Calculated properties

With r2SCAN+SOC, we obtain for S substituting for C (site 1 of 2) in Si6C in R3m (1 in 8) a DOS near E_F (about ±0.4 eV) of 0.049 states/eV per atom.
With HSE06, we obtain for a neutral missing Pd atom (V(Pd)) in AlAu₃Pd in C2/m (30-atom supercell) a DOS near E_F (about ±0.4 eV) of 0.260 states/eV per atom.